Simulation summary

* dissociation of adsorbed H2O into adsorbed OH and H on CH2CHCH2-precovered Ru(0001) (2.9 CH2CHCH2 per nm²), 1.02 nm² of surface per periodic cell: RPBE//rev-vdW-DF2 (remark: it binds differently on the clean surface) change in transition-state energy from the clean surface, with both energies relative to the gas 0.12 eV
* the reaction HI* → H* + I* on Mo(110) precovered with 2.3 (Cp) per nm², 1.75 nm² cell: r²SCAN+rVV10//rev-vdW-DF2 (remark: the same calculation in rev-vdW-DF2 missed its lab check on clean surfaces' barriers; the clean surface was searched harder than the layer; the saddle is mainly another motion than the bond's breaking; the clean surface's cell may differ in width; the clean surface's value is doubtful) change in transition-state energy from the clean surface, with both energies relative to the gas 0.07 eV
* IrCl(CO)3(ads) → Ir(CO)3(ads) + Cl(ads) on Ir(111) at a Zn precoverage of 15.5 nm⁻², 1.03 nm² of surface per periodic cell: optB88-vdW//rev-vdW-DF2 (remark: the same calculation in rev-vdW-DF2 missed its lab check on clean surfaces' barriers; DFT didn't follow the whole path; it binds differently on the clean surface) change in transition-state energy from the clean surface, with both energies relative to the gas 1.83 eV
* elementary step HCOOH* → HCO* + OH* over Rh(111) in the presence of 3.0 preadsorbed PF3 species per nm², 1.01 nm² of surface per periodic cell: RPBE//rev-vdW-DF2 (remark: the barrier may be too high, as the path starts above the reactants' lowest state; the clean surface's value is doubtful) change in transition-state energy from the clean surface, with both energies relative to the gas 0.19 eV